SiO₂(101) surface (α-cristobalite) bearing 4.9 OH/nm² as single silanols, reaction O-MoCl2(OH)2* + H2O → O-MoCl(OH)3* + HCl (co-reactant's ligand exchange; following O-H* + MoCl5 → O-MoCl4* + HCl and then O-MoCl4* + H2O → O-MoCl3(OH)* + HCl and then O-MoCl3(OH)* + H2O → O-MoCl2(OH)2* + HCl; the grafted Mo is bonded to one O of the surface), cell cross-section 1.63 nm² parallel to the surface
functional: r2SCAN+rVV10
remark: other bonds change too
Mo-O bond length of the newly formed bond in the product: 1.92 angstrom